Formula & Space group & System & Method & Remark & Theoretical band gap [eV] & expt. \\
\hline
cubic nickel orthosilicate & #227 & - & PBEsol+DMFT & - & 5.84 & - \\
tetragonal aluminum phosphide & #136 & uniaxial strain ε = -3% along [001] & GW (G0W0@r2SCAN) & - & 2.79 & unstrained AlP (F-43m): band gap 2.45 eV (300 K) \\
trigonal Hf$_{4}$Al$_{2}$CN & #164 & - & HISS+SOC & - & 0.00 & - \\
rhombohedral CsCu$_{2}$BiCl$_{6}$ & #148 & at 0.5 GPa & SCAN & - & 2.20 & - \\
cubic BaSrAgBi & #216 & - & HSE06 hybrid DFT & - & 0.26 & - \\
orthorhombic Ca$_{2}$Mg$_{2}$Se$_{3}$S & #38 & - & DD-r2SCANH & - & 4.18 & - \\
monoclinic Mo$_{3}$S$_{2}$SeTe$_{3}$ & #8 & at 6 GPa & HSE06+D3(BJ) & - & 0.80 & - \\
orthorhombic SnSi$_{7}$ & #25 & - & HSE06 hybrid DFT & - & 0.84 & - \\
tetragonal Ag$_{2}$Cu$_{2}$TiTe$_{4}$ & #121 & - & r2SCAN0 & - & 2.44 & - \\
trigonal TiPt$_{2}$Se$_{6}$ & #164 & at 6 GPa & rVV10 & - & 0.00 & - \\
HgCd4STe4 & R3m & on the lattice of HgZn4STe4 & HSE06 hybrid DFT & - & 0.81 & - \\
trigonal Sc$_{5}$FeS$_{6}$ & #162 & - & DFT (PBEsol) & not the ground state & 0.00 & - \\